First-principles data

* Ba8Mg2InSn (I4/mmm): r²SCAN electronic density of states near the Fermi level (within about 0.4 eV) 0.908 states/eV per atom, mixing enthalpy with respect to P4/mmm Ba4MgIn and P4/mmm Ba4MgSn -2.672 meV/atom
* tetragonal AgCuZnGeTe4 (I-4), Cd_Ag, 12.5% Cd substitution: PBEsol electronic density of states near the Fermi level (within about 0.4 eV) 0.204 states/eV per atom
* orthorhombic Ni3CuAl4 (Pmmm), Au_Cu, substituted fraction x = 1/4: HSE12 electronic density of states near the Fermi level (within about 0.4 eV) 0.223 states/eV per atom
* Ba5SrMg4 (P4/mmm), Sn substituting for Mg (site 1 of 2), 1 in 16: HSE06 electronic density of states near the Fermi level (within about 0.4 eV) 0.860 states/eV per atom
* triclinic La2Cu2P3 (P-1): HSE12s electronic density of states near the Fermi level (within about 0.4 eV) 0.054 states/eV per atom
* Ti3Sn (Pm-3m), La substituting for Ti, 1 in 24: BEEF-vdW electronic density of states near the Fermi level (within about 0.4 eV) 1.489 states/eV per atom
* orthorhombic TiTaAl4 (Cmcm), H_i[0], 36-atom host supercell: HSE06 electronic density of states near the Fermi level (within about 0.4 eV) 0.343 states/eV per atom
* monoclinic NbW4S8Se2 (Cm), V_W[0] (next to 4 S and 2 Se), 30-atom host supercell: GFN1-xTB (tight binding) electronic density of states near the Fermi level (within about 0.4 eV) 0.480 states/eV per atom
* Hf4CN3 (C2/m), neutral N vacancy (site 1 of 4), 48-atom cell: HISS electronic density of states near the Fermi level (within about 0.4 eV) 0.225 states/eV per atom
* TiCoSi (P-62m): LAK electronic density of states near the Fermi level (within about 0.4 eV) 0.593 states/eV per atom
* Pd8Si2S (C2/m): PBEsol electronic density of states near the Fermi level (within about 0.4 eV) 0.399 states/eV per atom, Hill-averaged shear modulus GH 37.34 GPa, E_VRH 104.8 GPa, VRH Poisson's ratio 0.403, isotropic aggregate VP 4.793 km s⁻¹, transverse elastic wave velocity in the polycrystal 1.934 km s⁻¹
* TiNbO4 (Cm), N substituting for O (site 7 of 9), 8.33% N: vdW-DF3-opt2 (remark: doubtful: the result may have an error that comes from the set-up or the analysis) electronic density of states near the Fermi level (within about 0.4 eV) 0.488 states/eV per atom